DFT results

Q: What does rVV10 give for HfV2S3Se3 [P3m1] (on the lattice of HfSn2S3Se3)?
A: The density of states within about 0.2 eV of the Fermi level is 0.822 states/eV per atom, the spin polarisation near the Fermi level is 85.98 % and the largest spin moment on one atom is 1.412 μB.